Simulation summary

Compound & Space group & System & Theory & Remark & Result \\
\hline
As2 Cu2 Sr1 & - & (100)-oriented film, ≈11-Å-thick layer with the outermost Cu substituted by Ag, indices in the ordered crystal's lattice basis & TASK & - & density of states within about 0.2 eV of the Fermi level 0.294 states/eV per atom \\
Al1 In3 N6 Sc2 & P2/m & P on the N site (PN) (next to 2 Al, 3 In and 1 Sc), substitution level 1/12 & RS-DDH & - & calculated widest gap near the Fermi level 0.874 eV; calculated gap between filled and empty levels 0.874 eV \\
InAl3B4As8 & Cm & Sb substituting for As (site 6 of 8), 1 in 24 & PET-MAD-S 1.6 (machine-learned potential) & - & substitution energy 0.22 eV \\
CrAsTe & Pca21 & (100) surface, 12.6 Å film & SCAN+rVV10 & - & electron affinity 4.81 eV \\
Al6 Au1 Hf2 Ni2 Pt3 Zr4 & Cm & - & r2SCAN & doubtful: the cell and its end members may not have kept one structure & energy of mixing from HfZr2Pt2NiAl3 and HfZr2Au2NiAl3 in the Amm2 structure 4.242 meV/atom \\
S5 Sc6 & C2/m & (110) surface plane, film thickness 10.3 Å & HISS & - & calculated band gap 0.00 eV \\
Ag3 In3 Zn1 & P6$_3$/mmc & (0001) surface plane, film thickness 11.1 Å & HSE06 & - & density of states within about 0.2 eV of the Fermi level 0.354 states/eV per atom \\
ordered Mg$_{0.2}$Hg$_{0.8}$Te & R3m & (010) surface plane, film thickness 9.2 Å & PBEsol & - & electron affinity 4.19 eV \\